First-principles data

Within CCSD(T)//ωB97X-D3(BJ), the gas-phase dissociation AlMe2(iPr) → AlMe2 + iPr (remark: not checked against measurements) is found to have a bond dissociation energy D_0 of 3.11 eV.
Within ωB97M-V//ωB97X-D3(BJ), the gas-phase dissociative ionization e⁻ + Sn(O2CH)2 → Sn(O2CH) + O2CH⁺ (rearranged) + 2 e⁻ (remark: not checked against measurements) is found to have a thermochemical onset at 0 K of 11.75 eV.
the gas-phase ligand exchange VOCl3 + AlH3 → VH(O)Cl2 + AlH2Cl was studied in transition-state theory with Eckart tunneling on PW6B95-D3(BJ)//ωB97X-D3(BJ) (remark: not checked against measurements; in ωB97M-V at 300 °C it's limited by collisions, so only an upper bound; overstated, as the saddle lies below the reactants; the pair may be trapped as a complex), where its base-10 logarithm of the limiting high-pressure rate constant k∞ in cm³ molecule⁻¹ s⁻¹ at 100 °C equals -9.4, its base-10 logarithm of the limiting high-pressure rate constant k∞ in cm³ molecule⁻¹ s⁻¹ at 200 °C equals -9.3, its base-10 logarithm of the limiting high-pressure rate constant k∞ in cm³ molecule⁻¹ s⁻¹ at 300 °C equals -9.3 and its base-10 logarithm of the limiting high-pressure rate constant k∞ in cm³ molecule⁻¹ s⁻¹ at 400 °C equals -9.5.
Within HSE06 on r2SCAN geometries, a metal with a share of the trapped electrons at interstitial H (charge -1; with two electrons trapped on metals) in amorphous 3:1:1 indium-gallium-zinc oxide (remark: such values missed their lab check; a learned potential made the glass; most sites may ionize in a larger cell; some sites include a lasting rearrangement of the glass; most sites are probably less stable than at charge +1) is found to have an average magnitude of C_Q(⁷¹Ga) over 5 such Ga sites of 23.8 MHz, a minimum absolute ⁷¹Ga quadrupolar coupling constant C_Q among 5 sites where that atom is Ga of 11.5 MHz, a magnitude of the strongest ⁷¹Ga NMR quadrupolar coupling C_Q among 5 such Ga sites of 40.8 MHz and a std. dev. (1σ) of abs(C_Q) for ⁷¹Ga over 5 sites where the atom is Ga of 12.0 MHz.